First-principles data

HBr adsorbed on fluorinated hexagonal La$_2$O$_3$(0001) with 15.0 F per nm², coverage 0.83 per nm², intact by r²SCAN+rVV10 (remark: one of several forms of this termination; the surface is metastable, as it has a lower form; at best metastable, as a reacted form is lower in r2SCAN+rVV10) => shortest Br(adsorbate)-La(surface) bond length 3.34 Å, shortest Br-H···F hydrogen bond length, from adsorbate H to acceptor F 1.93 Å, largest change in Br-H bond length on adsorption 0.018 Å